Computed values

Task: estimate the r²SCAN result for AuLaGe in P-6m2, no. 187.
Answer: calculated bandgap energy 0.00 eV

Q: What does SCAN+rVV10 give for the (110) surface of Nb5S2 in I4/mmm, no. 139 (7.1 Å film)?
A: The calculated bandgap energy is 0.00 eV.

Task: estimate the HISS result for a (100)-cut slab of CuIr (about 11 Å thick ({111} on the underlying cubic axes), with Ag for the outermost Cu).
Answer: calculated bandgap energy 0.00 eV

Q: What does HSE06 give for Ni2Ru5 in R-3m, no. 166?
A: The calculated bandgap energy is 0.00 eV.

Task: estimate the PBEsol result for the (110) surface of CuAu in Pm-3m, no. 221 (4.3 Å film).
Answer: calculated bandgap energy 0.00 eV

Q: What does HSEsol give for the (110) surface of NaAuC2 in P4/mmm (13.1 Å film)?
A: The calculated bandgap energy is 2.26 eV.

Q: What does PBEsol give for the (010) surface of Sc2HfNiCu2Al3 in Amm2 (12.0 Å film)?
A: The calculated bandgap energy is 0.00 eV.

Task: estimate the HSE06 result for the (010) surface of Cu2Pd2Ba3 in C2/m, no. 12 (6.6 Å film).
Answer: calculated bandgap energy 0.00 eV

Task: estimate the r²SCAN result for the (100) surface of MoFePtNi in I-4m2 (3.6 Å film) (remark: doubtful).
Answer: calculated bandgap energy 0.00 eV

Task: estimate the HSE03 result for the (100) surface of CrP2 in C2/m, no. 12 (7.1 Å film).
Answer: calculated bandgap energy 0.00 eV

Q: What does HSE06 give for the (010) surface of Ba2Se3 in P-1, no. 2 (4.9 Å film)?
A: The calculated bandgap energy is 2.75 eV.

Task: estimate the PBEsol result for the (100) surface of MgCa2Sr2 in I4/mmm, no. 139 (6.2 Å film).
Answer: calculated bandgap energy 0.00 eV

Task: estimate the PBEsol result for the (010) surface of Sn2Ni3Cu2 in Cm, no. 8 (5.8 Å film).
Answer: calculated bandgap energy 0.00 eV

Task: estimate the HISS result for the (100) surface of ZrTe2 in C2/m (9.5 Å film).
Answer: calculated bandgap energy 0.00 eV

Task: estimate the PBEsol+D3(BJ) result for the (11-20) surface of ordered K0.5Na0.5CuTe in P-3m1, no. 164 (11.0 Å film).
Answer: calculated bandgap energy 1.21 eV

Q: What does HSE06 give for a (11-20)-cut slab of ordered Hf0.75Ti0.25P (about 7 Å thick)?
A: The calculated bandgap energy is 0.00 eV.

Task: estimate the PBEsol result for the (11-20) surface of TlLaSeTe in R3m, no. 160 (8.9 Å film).
Answer: calculated bandgap energy 1.47 eV

Q: What does HSE06 give for the (100) surface of Cr2Sc2CSi2 in C2/m, no. 12 (4.2 Å film)?
A: The calculated bandgap energy is 0.00 eV.

Task: estimate the HSE06 result for the (110) surface of SnCu2Sc2 in Cmmm, no. 65 (7.9 Å film).
Answer: calculated bandgap energy 0.00 eV

Q: What does PBEsol give for Pt3NiO8 in R-3m?
A: The calculated bandgap energy is 0.54 eV.

Q: What does HSE06 give for the (10-10) surface of ScGaAl2O6 in P-3m1 (5.4 Å film)?
A: The calculated bandgap energy is 3.87 eV.

Q: What does HISS give for a (10-10)-cut slab of Cu6La2Sr (about 13 Å thick ({11-20} on the underlying hexagonal axes), with Ag for the outermost Cu)?
A: The calculated bandgap energy is 0.00 eV.

Q: What does r2SCAN+rVV10 give for ordered In0.2Ga0.8As0.4Sb0.6 in I-4m2, no. 119?
A: The calculated bandgap energy is 0.16 eV.

Q: What does r2SCAN+SOC give for the (10-10) surface of AuPtRh2Mg4 in R-3m, no. 166 (6.4 Å film)?
A: The calculated bandgap energy is 0.00 eV.

Q: What does HSE12 give for Bi5SbSe3Te6 in Cm, no. 8?
A: The calculated bandgap energy is 0.81 eV.

Task: estimate the PBEsol result for the (11-20) surface of La4Te3S in R-3m (4.4 Å film).
Answer: calculated bandgap energy 0.00 eV

Q: What does mTASK give for Pb2CaO5 in P-1, no. 2?
A: The calculated bandgap energy is 1.30 eV.

Q: What does r²SCAN give for the (11-20) surface of PtIrMg4Si2 in P-6m2, no. 187 (10.5 Å film)?
A: The calculated bandgap energy is 0.00 eV.

Q: What does HISS give for the (001) surface of VMo2O6 in P4_2/mnm, no. 136 (4.2 Å film)?
A: The calculated bandgap energy is 2.71 eV.

Task: estimate the HISS result for the (010) surface of SnPbSTe in Cm, no. 8 (4.3 Å film).
Answer: calculated bandgap energy 1.99 eV

Task: estimate the HSE06 result for the (110) surface of AuGeP2 in I-42d, no. 122 (5.9 Å film).
Answer: calculated bandgap energy 0.00 eV

Task: estimate the HSE06 result for the (110) surface of AuZr3 in P4/mmm, no. 123 (11.3 Å film).
Answer: calculated bandgap energy 0.00 eV
As measured, bulk AuZr3 (Pm-3n) has a band gap of 0 eV (a metal, no gap).